O vacancy near the interface of monoclinic HfO2 with its (001) face on amorphous SiO2, site 1.5 Å inside monoclinic HfO2, counted from interface 1, coordinated to 3 Hf by HSE06 (remark: one site in one model; this method missed its lab check) => vertical level above valence band of monoclinic HfO2 (charge +2 to +1) 4.82 eV, relaxation energy after the vertical transition (charge +2 to +1) 1.43 eV, vertical level above valence band of monoclinic HfO2 (charge +1 to +2) 2.01 eV, relaxation energy after the vertical transition (charge +1 to +2) 1.38 eV, mass-weighted displacement ΔQ between the charge states (+2/+1) 4.8 amu^½ Å